Simulation summary

At the DFT-PBEsol level, the band of the bend of OH bonded to Si (the higher in wavenumber of 2 such; 7 modes per cell) on α-quartz SiO2(0001) with 9.7 geminal silanols per nm² (simulation cell of 1.4 nm²) (remark: such values missed their lab check in r2SCAN+rVV10) shows a mean harmonic wavenumber weighted by IR intensity of 1098 cm-1.
At the rev-vdW-DF2 level, the band of the bend of H bonded to two Si (mixed with the bend of SiH bonded to two Si; the higher in wavenumber of 2 such; one mode per cell) at the reacting site after the step H* + H* → H2(g) (with both atoms from the first of two neighbouring top atoms that aren't dimerised (SiH-H and SiH-H); each site atom also has an outer H) on hydrogen-terminated Si(001) 2×1 surface (simulation cell of 2.4 nm²) (remark: the product may have lower forms) shows a harmonic vibrational wavenumber ν̃ of 792 cm-1.